Calculated properties

DFT-PBEsol run on monoclinic ZrSc₄ in C2/m, #12, Ti substituting for Sc, 1 in 24 finished: substitution energy = 0.28 eV
DFT-r2SCAN run on Nb3WMo2 in Cmmm, neutral Nb vacancy (next to 6 Mo and 2 Nb), 24-atom cell, from the pure elements finished: formation energy = 4.16 eV